Calculated properties

compound	symmetry	case	functional	N(E) within ~0.2 eV of EF [states/eV per atom]	⟨vF⟩ [10⁵ m/s]
NbRh2Hg	I4/mmm, #139	+2% (001) biaxial strain	rVV10	0.436	5.007